DFT results

Compound & Symmetry & Method & net magnetic moment μ [μ_B/atom] \\
\hline
Hf5Ni4Rh2As6 & Cm & DFT (r2SCAN) & 0.0 \\
BaOs4Sb12 & Im-3 & r²SCAN+rVV10 & 0.0 \\